formula, space group, system, functional, remark, formation energy [eV per atom]
Ge3As2P, C2/m, "sheet, 1 layer", rVV10, -, 0.07
Mg2Cd4S4TeSe, Cm, -, r²SCAN, -, -0.97
La₃Ir₂PtSn₃, P6̄2m, -, PBEsol, -, -0.90
Ca₂SnTe₃, P3̄m1, -, PET-OMAD-S (machine-learned potential), -, -1.17
Sc5SbSe4, Immm, -, MACE-MPA-0 (machine-learned potential), -, -1.46
V₅Ru₆Si, Cmmm, -, N12, doubtful: it includes the strain energy of another functional's geometry, -0.36
Y3PTe2, P-3m1, -, HSE06, doubtful: it includes the strain energy of another functional's geometry, -1.70
Ni₃Sb₂As₂, P2₁/c, -, HSE06, doubtful: it includes the strain energy of another functional's geometry, -0.26